* CsPtWO6 (Imma, no. 74): r2SCAN total magnetic moment per atom 0.05 Bohr magnetons per atom
* Zr3RhGa3Ge2 (P-62m, no. 189): r2SCAN total magnetic moment per atom 0.05 Bohr magnetons per atom
* Sc3FeB7 (Cmcm): r2SCAN total magnetic moment per atom 0.03 Bohr magnetons per atom
* Na5V7O14 (P1): r²SCAN+U total magnetic moment per atom 0.46 Bohr magnetons per atom
* Mg3MnPt4 (Pmma, no. 51): r2SCAN total magnetic moment per atom 0.00 Bohr magnetons per atom
* K3Li2RhF9 (P-3m1, no. 164): r2SCAN total magnetic moment per atom 0.07 Bohr magnetons per atom
* VZn (P2_1/m, no. 11): r2SCAN total magnetic moment per atom 0.00 Bohr magnetons per atom
* Gd2CBr2 (P-3m1, no. 164): r²SCAN+rVV10 total magnetic moment per atom 2.80 Bohr magnetons per atom